compound  space group  system  functional  result
stannite Cu₂HgSiTe₄  -  point defect Pt_Si, 1/5 substitution  optB88-vdW  energy of substitution 0.5 eV
orthorhombic Zr₃N₂  No. 71  -  HSE12s  DOS within ~0.4 eV of EF 0.335 states/eV per atom